DFT results

Formula; Case; Functional; Curie temperature by linear response [K]; expt.
Heusler Co2MnSi; transition: Curie; r2SCAN linear response, Monte Carlo; 1220; Curie temperature 985 K (bulk)